Simulation summary

ωB97X-D3(BJ) run on gas-phase insertion Pt(MeCp)(CH3)3 + SiHCl → Pt(SiHClCH3)(MeCp)(CH3)2 finished: bond length r(Pt–C) (reactant 1, reacting bond) = 2.05 angstrom, Mayer bond order of the reacting Pt-C bond in the first reactant = 0.95, q_Hirshfeld(Pt) in the first reactant = 0.49 e
ωB97X-D3(BJ) run on Pt(CH₃)₂(CO)₂ + HBr → Pt(CH₃)Br(CO)₂ + CH₄ (gas-phase protonolysis) finished: bond length r(Pt–C) (reactant 1, reacting bond) = 2.09 angstrom, Mayer bond order of the reacting Pt-C bond in the first reactant = 0.88, q_Hirshfeld(Pt) in the first reactant = 0.27 e, reacting H-Br bond distance in reactant 2 = 1.42 angstrom, Mayer bond order of the reacting H-Br bond in the second reactant = 0.99
ωB97X-D3(BJ) run on the reactant complex of the gas-phase protolysis Pt(CH3)2(cod) + (CH3)2NNH2 → Pt(CH3N(CH3)NH)(CH3)(cod) + CH4, singlet; cod: 1,5-cyclooctadiene finished: d(Pt–C) for the bond broken by the reaction = 2.06 angstrom, platinum-carbon bond order from Mayer analysis for the bond that the reaction breaks = 0.99, d(H–N) for the bond broken by the reaction = 1.02 angstrom, hydrogen-nitrogen bond order from Mayer analysis for the bond that the reaction breaks = 0.96, Pt–N distance (bond formed in the reaction) = 3.54 angstrom, Mayer bond order of the Pt–N bond formed in the reaction = 0.04
ωB97X-D3(BJ) run on pre-reactive complex in the gas-phase insertion reaction of Pt(CH₃)₂(CO)₂ with SiHCl to give Pt(SiHClCH₃)(CH₃)(CO)₂, total electron spin 0 finished: d(Pt–C) for the bond broken by the reaction = 2.08 angstrom, platinum-carbon bond order from Mayer analysis for the bond that the reaction breaks = 0.88, Pt–Si distance (bond formed in the reaction) = 2.48 angstrom, Mayer bond order of the Pt–Si bond formed in the reaction = 0.59, Si–C distance (bond formed in the reaction) = 3.04 angstrom, Mayer bond order of the Si–C bond formed in the reaction = 0.09